DFT results

At the rev-vdW-DF2 level, the reaction SiH2OCH(CH2N(CH3)2)(CH3)* → SiHOCH(CH2N(CH3)2)(CH3)* + H* on Ni-terminated δ-Ni2Si(100) (axes b < a < c) shows a length of the breaking Si-H bond in the transition state of 2.35 angstrom, a modulus of the imaginary harmonic frequency of the transition structure on a rigid slab of 493 cm⁻¹, a net charge on the adsorbate at the saddle point (Bader partitioning) of 0.21 e and a ZPE(TS) − ZPE(reactant state) of -0.08 eV. According to ωB97M-V//ωB97X-D3(BJ), gaseous SbI2 (name: antimony diiodide) has an energy change on structural relaxation of the cation after vertical ionization of -0.02 eV. At the DFT-LDA level, silicon-doped tetragonal Hf$_{0.5}$Zr$_{0.5}$O$_2$ (P42/nmc) with 6.25% of cation sites taken by Si and 1.56% of O sites empty without charge compensation (cell and ions relaxed to zero stress, single Hf$_{15}$Zr$_{15}$Si$_2$O$_{63}$ SQS cell) (remark: not checked against measurements; the tetragonal cell is distorted, and is tetragonal only on average) shows a pseudocubic short-axis length of 4.991 angstrom, an intermediate pseudocubic lattice parameter of 5.007 angstrom and a longest pseudocubic axis of 5.118 angstrom. According to CCSD(T)//ωB97X-D3(BJ), the gas-phase dissociative ionization e⁻ + Se2 → Se⁺ + Se + 2 e⁻ (parent molecule: diselenium) (remark: not checked against measurements) has a thermochemical onset at 0 K of 12.79 eV. At the r²SCAN level, the point defect Zn$_\text{Ga}$ in IGZO (InGaZnO$_4$) (P2/m, No. 10) (ordered cation arrangement, net magnetization 1 μB (q = 0), 0 μB (q = -1)) (remark: from an extrapolated curve; such values missed their lab check) shows a lattice relaxation energy in charge state 0, starting from the relaxed structure of charge state -1 of 0.37 eV and a Huang–Rhys factor for lattice relaxation after the charge-state change -1 → 0, evaluated in charge state 0 of 7.7. According to r2SCAN on r2SCAN+rVV10 geometries, a C atom (bonded to 3 H and C; one of 3 alike) of intact adsorbed tBuCOOH on amorphous Al$_2$O$_3$ surface at a coverage of 7.2 OH per nm² (coverage 0.90 × 10¹⁴ cm⁻²) (remark: one small patch, and a learned potential made the glass; the surface is metastable, as it has a lower form) has a C Bader charge (ground state) of 0.02 e, a Bader charge on C in the core-hole state, including the charge of the hole of -1.10 e, an extra electrons in the adsorbate's Bader volumes with the core hole relative to the ground state (overestimate of charge transfer) of 0.07 and a CLS_max − CLS_min for C 1s over like atoms (initial state) of 0.36 eV. At the harmonic transition-state theory on rev-vdW-DF2 level, the reaction Al(N(CH3)2)2(Me-amd)* → Al(N(CH3)2)2* + Me-amd* on Al/Ni-terminated NiAl(110) (Me-amd: N,N'-dimethylacetamidinate) (remark: this method missed its lab check on barriers; the saddle is mainly another motion than the bond's breaking) shows a log10 k$_f$(200 °C) in s⁻¹ of 8.4, a log10 k$_f$(300 °C) in s⁻¹ of 9.4, a log10 k$_f$(400 °C) in s⁻¹ of 10.1, a log10 of the backward rate constant in site⁻¹ s⁻¹ at 300 °C and unit coverages of 7.6 and a log10 of the probability of reaction per surface impingement from the gas at 300 °C of 0.0. According to PBE0-D3(BJ)//ωB97X-D3(BJ), the product complex (PC) for the ligand exchange ZrF$_4$(g) + SiH$_2$Cl$_2$(g) → ZrClF$_3$(g) + SiH$_2$ClF(g) (in the singlet electronic state) (remark: not checked against measurements) has a ΔH(298 K) relative to separated reactants of -48.1 kJ mol⁻¹. At the r2SCAN+rVV10//rev-vdW-DF2 level, the elementary step CH$_3$C(CH$_3$)(O)NC(CH$_3$)N* + * → CH$_3$C(CH$_3$)NC(CH$_3$)N* + O* on Cu(111) (remark: the same calculation in rev-vdW-DF2 missed its lab check) shows an activation barrier relative to the adsorbed reactant of 0.78 eV. According to HSE, an O atom (bonded to 1 Si at 1.62 Å and 1 Hf at 1.97 Å with an angle of 132°; 2.4 Å from the defect's centre; 1.5 Å into the amorphous SiO2 from the interface) at interstitial H (charge -1; 2.3 Å into the amorphous SiO2 from the interface) in a stack of a-HfO$_2$/a-SiO$_2$ stack (remark: one small model of the interface) has an O IAO charge (ground state) of -0.85 e. According to rev-vdW-DF2, adsorbed NH$_2$ on Hf/N-terminated HfN(100) (remark: the program warned about an electronic state) has a smallest bond length between N of the adsorbate and Hf of the surface of 2.35 angstrom and a N–H bond distance in the adsorbate of 1.03 angstrom. According to r2SCAN+rVV10, a SrTiO$_3$–BaTiO$_3$ perovskite superlattice with (001) orientation (3 and 1 cation planes in turn, stress-free, space group Cm) (remark: not checked against measurements; its symmetry isn't settled) has a maximum atomic displacement of O relative to its ideal position of 0.09 angstrom. According to HISS, the H$_\text{i}$–N$_\text{i}$ complex in m-hafnium oxide (N↑ − N↓ equivalent to 1 μB at q = -1 and 0 μB at q = -2, higher-lying local minimum at q = -2) (remark: one charge is never the lowest (negative U); the same atoms are lower as another defect; such values missed their lab check) has a vertical photoluminescence energy for electron capture at charge -1 of 1.33 eV and an optical ionization energy (vertical) for electron detrapping from charge -2 of 4.84 eV. According to transition-state theory on rev-vdW-DF2//r2SCAN+rVV10, the reaction [C4H9S]* + TaCl5 → Cl* + [C4H9S]TaCl4 at a full inhibitor layer of butanethiol (bound by BuSH → C4H9S* + ½ H2; 5.9 per nm²) on bare molybdenum(110) (1.54 nm² slab cell, gas phase at 10 Pa) (remark: not checked against measurements; an inhibitor lifts off the surface, over an unknown barrier; from a constrained structure, not a true saddle; includes a rearrangement of the surface; the top may be a constrained point on the way into the layer; with estimated vibrations) has an activation energy of the reaction from the adsorbed state, from the local Arrhenius slope at 400 °C of 2.14 eV, a log10 of the forward rate constant from the adsorbed state (s⁻¹) at 400 °C of -3.4, a log k$_b$ (base 10, backward reaction, s⁻¹) at 400 °C of 10.9 and a decadic logarithm of the reaction probability per incident molecule at 400 °C of -16.4. According to transition-state theory on optB88-vdW//r2SCAN+rVV10, the reaction O-H* + HfCp(NMe2)3 → O-Hf(C5H5)(NMe2)2* + HNMe2 (HfCp(NMe2)3 = (cyclopentadienyl)tris(dimethylamido)hafnium) at a full inhibitor layer of (dimethylamino)trimethylsilane (bound by SiMe3(NMe2) + H* → SiC3H9* + C2H7N; 2.8 per nm²) on a-SiO$_2$ with a surface OH coverage of 4.1 per nm² (1.45 nm² slab cell, gas phase at 10 Pa) (remark: not checked against measurements; a spectator ligand has slipped on or left its metal; from a constrained structure, not a true saddle; one patch of a glass that a learned potential made; the slab has a lower form; with estimated vibrations) has a log10 of the net rate per site in s⁻¹ at 150 °C, for this reaction in the absence of competing ones of -23.1, a log10 of the net rate per site in s⁻¹ at 250 °C, for this reaction in the absence of competing ones of -19.7 and a log10 of the net rate per site in s⁻¹ at 350 °C, for this reaction in the absence of competing ones of -17.3. At the r2SCAN+rVV10 level, acetic acid adsorbed on Si(100)-(2×1), with one F on each dimer atom (non-dissociative adsorption, θ = 0.85 nm⁻²) (remark: at best metastable, as a reacted form is lower in r2SCAN+rVV10) shows a min. d(H···F), H-bond with the adsorbed molecule's O-H as the donor of 1.80 angstrom, a largest Δd(C-O) on adsorption of -0.032 angstrom, a largest Δd(O-H) on adsorption of 0.008 angstrom and a largest C-C bond length change upon adsorption of -0.007 angstrom. According to r²SCAN, interstitial C at the asymmetric 22° grain boundary (10 -9 -1 7)/(5 -11 6 7) in hcp Ru (site ranked 63 of 101 from the most stable by a learned potential, 0.84 solute atoms per nm²) (remark: not checked against measurements) has a segregation energy relative to the most stable bulk Ru site (negative = bound) of -0.49 eV. According to r2SCAN with HSE06 band edges, the point defect N$_\text{O}$ in tetragonal perovskite barium titanate (2c site, 2 Ti neighbors, mean distance 1.99 Å, chemical potentials giving the lowest formation energy: Δμ(N) = -1.03 eV, Δμ(O) = -4.11 eV (elemental references)) (remark: the perfect host is probably unstable at 0 K; not checked against measurements) has an E$_{form}$ at the VBM (q = +4) of -2.83 eV, an E$_{form}$ at the VBM (q = +3) of -1.76 eV, an E$_{form}$ at the VBM (q = +2) of -0.58 eV, an E$_{form}$ at the VBM (q = +1) of 0.82 eV, an E$_{form}$ at the VBM (q = 0) of 2.09 eV and an E$_{form}$ at the VBM (q = -1) of 3.58 eV. At the HSE06 ΔSCF on r2SCAN+rVV10 geometries level, a Cl atom (bonded to Al) of intact adsorbed AlCl3 on β-Si$_3$N$_4$ (0001) surface without adsorbates (coverage 0.67 × 10¹⁴ cm⁻²) (remark: not checked against measurements; the surface is metastable, as it has a lower form; at best metastable, as a reacted form is lower) shows a Cl 2p3/2 core-level shift with respect to Al-bound Cl in gaseous AlCl$_3$ of -0.99 eV. According to ωB97M-V/SMD//B3LYP-D4, Si–N bond rupture upon HF attack on the silicon nitride model compound SiH(OH)$_2$-NHSiH$_3$ in aqueous media (3 additional explicit H₂O, etchant at 1 mol L⁻¹, associative reaction path) (remark: this method missed its lab check; ωB97M-V's Si-N barriers are far below those from measured etch rates) has a free energy of activation ΔG$_{act}$ (25 °C, max. rise from reactants or any prior minimum) of 47.4 kJ mol⁻¹, a decadic logarithm of the Eyring–Polanyi rate per bond in s⁻¹ at 25 °C with etchant at 1 mol dm⁻³ of 4.5 and a log k$_2$ (Eyring, per bond, k$_2$ in M⁻¹ s⁻¹, 25 °C, infinite dilution) of 4.5. At the r2SCAN+rVV10 level, a 5-atom Ir cluster on monolayer MoSe2 (lowest form found, unreacted with the surface) (remark: this method missed its lab check; rests on an intact structure that is metastable against reacting with the surface) shows a binding energy per atom relative to isolated adatoms (positive = bound) of 1.65 eV, a binding energy of one atom to the rest of the adsorbed cluster, relative to an isolated adatom (positive if bound) of 2.82 eV and an E$_{frag}$ (3 + 2 atoms, fragments adsorbed) of 4.10 eV. At the ωB97M-V//PBE0-D3(BJ) level, the gas-phase reaction ZrCp2Cl2 → ZrCpCl2 + Cp (remark: not checked against measurements) shows a bond dissociation enthalpy at 298 K of 370.3 kJ mol⁻¹, a Gibbs free energy of reaction at 298 K and 1 bar of 304 kJ mol⁻¹, a Gibbs free energy of reaction at 500 K and 1 bar of 260 kJ mol⁻¹ and a Gibbs free energy of reaction at 700 K and 1 bar of 217 kJ mol⁻¹. According to PBEsol ΔSCF on r2SCAN+rVV10 geometries, a C atom (in C6H5CoO; bonded to O and Co, and to 3 W of the surface) of the adsorbed product of the step CoCp(CO)2 → Co(C5H5)(CO)* + CO* on clean (110) surface of tungsten (coverage 0.88 × 10¹⁴ cm⁻²) (remark: its lab check passed, but had no case like this; the product may have lower forms) has a C 1s core-level binding energy (CLBE, Fermi-level reference, aligned to one measured peak) of 284.73 eV. At the r²SCAN level, an O atom (bonded to 1 In, 1 Ga and 2 Zn; 3.04 Å from the defect) at an O vacancy holding one H (charge -1; as H on metal; the missing O was bonded to 1 In, 2 Ga and 1 Zn; nearest metals Ga at 1.3 Å, In at 1.7 Å, Zn at 2.7 Å, Ga at 3.1 Å and Zn at 3.3 Å) in a-In–Ga–Zn–O with cation ratio In:Ga:Zn = 2:1:3 (remark: not checked against measurements; a learned potential made the glass; metals trap two of the electrons, and in HSE06 such forms are almost never as stable as charge +1; without the cell's charged background, about 0.2 eV higher per unit of positive charge; with the core hole its sign may differ) shows a ΔE$_B$(O 1s, initial state) with respect to the pristine-film O average of 0.43 eV and a defect-induced initial-state shift in the O 1s binding energy of the same atom of -0.20 eV.